DFT results

With PET-MAD-S 1.6 (machine-learned potential), we obtain for Cd2ZnTe3 (P3m1) a directionally averaged lattice thermal conductivity κL at room temperature of 4.668 W/m-K, an in-plane (⊥ c) lattice thermal conductivity at room temperature of 4.886 W/m-K, a lattice thermal conductivity κL along c at room temperature of 4.234 W/m-K and an orientation-averaged phonon thermal conductivity at room temperature for isotopically pure material of 4.754 W/m-K.